{"formula": "alpha-LuAlB4", "xc": "r2SCAN, from the optical spectrum", "Drude plasma frequency [eV]": 4.21}
{"formula": "HfZr2C2", "sg": "#70", "xc": "r2SCAN, from the optical spectrum", "Drude plasma frequency [eV]": 2.74}